r²SCAN run on MnVLaB6 (011) surface (#44) finished: surface energy per unit area = 2.36 J/m^2